First-principles data

Within HSE06 (partly with r2SCAN force constants) + T-matrix and Boltzmann transport, the point defect Fe_{i} in MgO (charge state +1, 3 unpaired electrons, free-carrier scattering neglected, defect concentration 1 × 10²⁰ cm⁻³) (remark: the same calculation in r2SCAN missed its lab check on dopants that give free carriers; the defect's scattering is probably a little low; leaves out scattering by the defect's spin or reorientation; rough, as an atom is too loosely held to be harmonic) is found to have a lattice thermal conductivity at room temperature with defect scattering from force-constant changes only (defect mass neglected) of 31.5 W/m·K.

Within r2SCAN + T-matrix and Boltzmann transport, the point defect H_{i} in 4H-SiC (polytype 4H, defect charge +1, defect conc. 1E20/cm3, excl. free-carrier scattering) (remark: this method missed its lab check on dopants that give free carriers; the defect's scattering is probably a little low; rough, as an atom is too loosely held to be harmonic) is found to have a κ_L (⊥ c, 300 K) of 255 W/m·K and a lattice contribution to the thermal conductivity in the c direction at room temperature of 201 W/m·K.

N on P's site in zinc-blende InP (F-43m) (neutral, 1e20 defects/cm³) was studied in PBEsol (partly with r2SCAN force constants) + T-matrix and Boltzmann transport (remark: the same calculation in r2SCAN missed its lab check), where its lattice thermal conductivity κ_L at room temperature in the mass-only approximation for defect scattering equals 48.8 W/m·K and its lattice thermal conductivity κ_L at room temperature including only the force-constant perturbation of the defect equals 34.1 W/m·K.

The point defect Mo_{i} in Si (defect conc. 1E20/cm³, charge 0) was studied in PBEsol (partly with r2SCAN force constants) + T-matrix and Boltzmann transport (remark: the same calculation in r2SCAN missed its lab check; from a small supercell, whose images affect the defect strongly), where its phonon thermal conductivity at room temperature with mean free paths limited to 20 nm by boundary scattering equals 10.2 W/m·K, its phonon thermal conductivity at room temperature with mean free paths limited to 100 nm by boundary scattering equals 17.5 W/m·K and its phonon thermal conductivity at room temperature with mean free paths limited to 1000 nm by boundary scattering equals 28.1 W/m·K.

Within HSE06 (partly with r2SCAN force constants) + T-matrix and Boltzmann transport, the point defect Ti_{Sn} in rutile SnO2 (P4_2/mnm) (defect conc. 1E20/cm³, charge 0) (remark: the same calculation in r2SCAN missed its lab check) is found to have a κ_L (⊥ c, 300 K) of 37.3 W/m·K and a lattice contribution to the thermal conductivity in the c direction at room temperature of 54.4 W/m·K.

The point defect Pb_{Al} in AlN (+1 charge state, 1 × 10²⁰ defects per cm³, excluding scattering by free carriers, isotropic average) was studied in PBEsol (partly with r2SCAN force constants) + T-matrix and Boltzmann transport (remark: the same calculation in r2SCAN missed its lab check on dopants that give free carriers; the defect's scattering is probably a little low; from a small supercell, whose images affect the defect strongly), where its phonon thermal conductivity at room temperature with mean free paths limited to 20 nm by boundary scattering equals 28.3 W/m·K, its phonon thermal conductivity at room temperature with mean free paths limited to 100 nm by boundary scattering equals 57.6 W/m·K and its phonon thermal conductivity at room temperature with mean free paths limited to 1000 nm by boundary scattering equals 83.4 W/m·K.

Within r2SCAN + T-matrix and Boltzmann transport, vanadium on the Si site in zincblende Ge0.5Si0.5 (ordered model, q = -1, spin moment 2 μ_B, without phonon-carrier scattering, n_def = 1×10²⁰ cm⁻³) (remark: this method missed its lab check on dopants that give free carriers; leaves out scattering by the defect's spin or reorientation; the real, disordered material conducts heat much less well) is found to have a phonon thermal conductivity at room temperature with mean free paths limited to 20 nm by boundary scattering of 7.55 W/m·K, a phonon thermal conductivity at room temperature with mean free paths limited to 100 nm by boundary scattering of 15.4 W/m·K and a phonon thermal conductivity at room temperature with mean free paths limited to 1000 nm by boundary scattering of 28.7 W/m·K.

Within HSE06 (partly with r2SCAN force constants) + T-matrix and Boltzmann transport, Er incorporated on the In sublattice in bixbyite In2O3 (indium site of C2 point symmetry, uncharged, [defect] = 1 × 10²⁶ m⁻³) (remark: the same calculation in r2SCAN missed its lab check) is found to have a phonon thermal conductivity at room temperature with mean free paths limited to 20 nm by boundary scattering of 3.69 W/m·K, a phonon thermal conductivity at room temperature with mean free paths limited to 100 nm by boundary scattering of 6.02 W/m·K and a phonon thermal conductivity at room temperature with mean free paths limited to 1000 nm by boundary scattering of 9.92 W/m·K.

Within r2SCAN + T-matrix and Boltzmann transport, the point defect C_{O} in alpha-Ga2O3 (R-3c) (charge state +4, off-site C (interstitial–vacancy-like), free-carrier scattering neglected, defect concentration 1×10²⁰ cm⁻³, directionally averaged) (remark: this method missed its lab check on dopants that give free carriers) is found to have a lattice thermal conductivity κ_L at room temperature in the mass-only approximation for defect scattering of 16.3 W/m·K.

P on Hf's site in monoclinic HfO2 (P21/c) (charge -1, P relaxed off the site, no free-carrier scattering, 1e20 defects/cm³, averaged over directions) was studied in r2SCAN + T-matrix and Boltzmann transport (remark: this method missed its lab check on dopants that give free carriers; the defect's scattering is probably a little low; the host's anharmonic force constants fit less well than usual), where its lattice thermal conductivity κ_L at room temperature including only the force-constant perturbation of the defect equals 10.7 W/m·K.

The point defect B_{Si} in beta-Si3N4 (defect charge -1, concentration 1e20 cm⁻³, carrier-phonon scattering not included) was studied in r2SCAN + T-matrix and Boltzmann transport (remark: this method missed its lab check on dopants that give free carriers; the defect's scattering is probably a little low; this method makes the pure crystal's conductivity far too high), where its κ_L (⊥ c, 300 K) equals 123 W/m·K and its lattice contribution to the thermal conductivity in the c direction at room temperature equals 266 W/m·K.

Si on Ge's site in rutile GeO2 (P42/mnm) (neutral, averaged over directions) was studied in PBEsol (partly with r2SCAN force constants) + T-matrix and Boltzmann transport (remark: the same calculation in r2SCAN missed its lab check), where its κ_ph (T = 300 K, n_def = 1 × 10¹⁷ cm⁻³) equals 44.9 W/m·K, its phononic thermal conductivity at room temperature with 1 × 10¹⁸ defects per cubic centimeter equals 44.9 W/m·K, its lattice heat conductivity for 1 × 10¹⁹ defects per cubic centimeter at room temperature equals 44.5 W/m·K, its lattice contribution to the thermal conductivity at room temperature with 1 × 10²⁰ defects per cm³ equals 41.5 W/m·K and its phonon thermal conductivity at room temperature and a defect density of 1 × 10²¹ cm⁻³ equals 29.2 W/m·K.

Within r2SCAN + Boltzmann transport (3- and 4-phonon and isotope scattering), diamond-cubic Ge (Fd-3m) (remark: only informally compared with measurements) is found to have a phonon thermal conductivity at room temperature with mean free paths limited to 20 nm by boundary scattering of 8.62 W/m·K, a phonon thermal conductivity at room temperature with mean free paths limited to 100 nm by boundary scattering of 19.9 W/m·K and a phonon thermal conductivity at room temperature with mean free paths limited to 1000 nm by boundary scattering of 37.5 W/m·K.

Within HSE06 (partly with r2SCAN force constants) + T-matrix and Boltzmann transport, the point defect Ni_{i} in AlAs (charge state q = 0) (remark: the same calculation in r2SCAN missed its lab check; rough, as an atom is too loosely held to be harmonic) is found to have a κ_ph (T = 300 K, n_def = 1 × 10¹⁷ cm⁻³) of 99.8 W/m·K, a phononic thermal conductivity at room temperature with 1 × 10¹⁸ defects per cubic centimeter of 97.0 W/m·K, a lattice heat conductivity for 1 × 10¹⁹ defects per cubic centimeter at room temperature of 78.2 W/m·K, a lattice contribution to the thermal conductivity at room temperature with 1 × 10²⁰ defects per cm³ of 37.3 W/m·K and a phonon thermal conductivity at room temperature and a defect density of 1 × 10²¹ cm⁻³ of 14.1 W/m·K.

Within HSE06 (partly with r2SCAN force constants) + T-matrix and Boltzmann transport, Cl on P's site in zinc-blende AlP (F-43m) (charge +2, no free-carrier scattering, 1e20 defects/cm³) (remark: the same calculation in r2SCAN missed its lab check on dopants that give free carriers; the defect's scattering is probably a little low) is found to have a lattice thermal conductivity κ_L at room temperature including only the force-constant perturbation of the defect of 51.0 W/m·K.

The point defect W_{Ga} in GaP (charge state +1, 2 unpaired electrons, free-carrier scattering neglected, defect concentration 1 × 10²⁰ cm⁻³) was studied in r2SCAN + T-matrix and Boltzmann transport (remark: this method missed its lab check on dopants that give free carriers; the defect's scattering is probably a little low; leaves out scattering by the defect's spin or reorientation), where its phonon thermal conductivity at room temperature with mean free paths limited to 20 nm by boundary scattering equals 5.97 W/m·K, its phonon thermal conductivity at room temperature with mean free paths limited to 100 nm by boundary scattering equals 12.0 W/m·K and its phonon thermal conductivity at room temperature with mean free paths limited to 1000 nm by boundary scattering equals 21.4 W/m·K.

Within PBEsol (partly with r2SCAN force constants) + T-matrix and Boltzmann transport, the point defect Zn_{Ga} in GaAs (q = -1, no scattering by free electrons or holes) (remark: the same calculation in r2SCAN missed its lab check on dopants that give free carriers; the defect's scattering is probably a little low; the change in the bonds probably reaches beyond the atoms calculated) is found to have a κ_ph (T = 300 K, n_def = 1 × 10¹⁷ cm⁻³) of 35.9 W/m·K, a phononic thermal conductivity at room temperature with 1 × 10¹⁸ defects per cubic centimeter of 35.9 W/m·K, a lattice heat conductivity for 1 × 10¹⁹ defects per cubic centimeter at room temperature of 35.6 W/m·K, a lattice contribution to the thermal conductivity at room temperature with 1 × 10²⁰ defects per cm³ of 33.2 W/m·K and a phonon thermal conductivity at room temperature and a defect density of 1 × 10²¹ cm⁻³ of 23.7 W/m·K.

The point defect Nb_{C} in cubic diamond (C) (q = +1, Nb relaxed off-site, no electron–phonon scattering, defect density 1e20 cm⁻³) was studied in HSE06 (partly with r2SCAN force constants) + T-matrix and Boltzmann transport (remark: the same calculation in r2SCAN missed its lab check on dopants that give free carriers; from a small supercell, whose images affect the defect strongly), where its phonon thermal conductivity at room temperature with mean free paths limited to 20 nm by boundary scattering equals 58.9 W/m·K, its phonon thermal conductivity at room temperature with mean free paths limited to 100 nm by boundary scattering equals 143 W/m·K and its phonon thermal conductivity at room temperature with mean free paths limited to 1000 nm by boundary scattering equals 246 W/m·K.

A vacancy on N's site in wurtzite InN (P63mc) (charge +3, no free-carrier scattering, 1e20 defects/cm³) was studied in PBEsol (partly with r2SCAN force constants) + T-matrix and Boltzmann transport (remark: the same calculation in r2SCAN missed its lab check on dopants that give free carriers; the defect's scattering is probably a little low; the host's gap nearly or wholly closes in this functional; a lower structure may have been missed; this charge state may not be the stable one), where its κ_L (⊥ c, 300 K) equals 37.1 W/m·K and its lattice contribution to the thermal conductivity in the c direction at room temperature equals 39.9 W/m·K.

Within PBEsol (partly with r2SCAN force constants) + T-matrix and Boltzmann transport, the point defect Rh_{Ga} in GaN (+2 charge state, 1 × 10²⁰ defects per cm³, excluding scattering by free carriers, isotropic average) (remark: the same calculation in r2SCAN missed its lab check on dopants that give free carriers; from a small supercell, whose images affect the defect strongly) is found to have a lattice thermal conductivity κ_L at room temperature in the mass-only approximation for defect scattering of 179 W/m·K.

Within HSE06 (partly with r2SCAN force constants) + T-matrix and Boltzmann transport, the point defect Ga_{Zn} in ZnO (+1 charge state, 1 × 10²⁰ defects per cm³, excluding scattering by free carriers, isotropic average) (remark: the same calculation in r2SCAN missed its lab check on dopants that give free carriers) is found to have a lattice thermal conductivity κ_L at room temperature in the mass-only approximation for defect scattering of 54.1 W/m·K.

C on B's site in BN (F-43m) (charge -1, C relaxed off the site, no free-carrier scattering, 1e20 defects/cm³) was studied in r2SCAN + T-matrix and Boltzmann transport (remark: this method missed its lab check on dopants that give free carriers; the defect's scattering is probably a little low), where its phonon thermal conductivity at room temperature with mean free paths limited to 20 nm by boundary scattering equals 56.5 W/m·K, its phonon thermal conductivity at room temperature with mean free paths limited to 100 nm by boundary scattering equals 140 W/m·K and its phonon thermal conductivity at room temperature with mean free paths limited to 1000 nm by boundary scattering equals 274 W/m·K.

Within HSE06 (partly with r2SCAN force constants) + T-matrix and Boltzmann transport, the point defect Ca_{In} in GaInZnO4 (R3m) (ordered cell, q = -1, no phonon-electron scattering, n_def = 1e20 cm⁻³, isotropic average) (remark: the same calculation in r2SCAN missed its lab check on dopants that give free carriers; the real, disordered material conducts heat much less well) is found to have a lattice thermal conductivity κ_L at room temperature in the mass-only approximation for defect scattering of 23.9 W/m·K.

Within r2SCAN + T-matrix and Boltzmann transport, the point defect Si_{i} in alpha-Al2O3 (R-3c) (+4 charge state, 1 × 10²⁰ defects per cm³, excluding scattering by free carriers, isotropic average) (remark: this method missed its lab check on dopants that give free carriers; the defect's scattering is probably a little low) is found to have a lattice thermal conductivity at room temperature with defect scattering from force-constant changes only (defect mass neglected) of 28.5 W/m·K.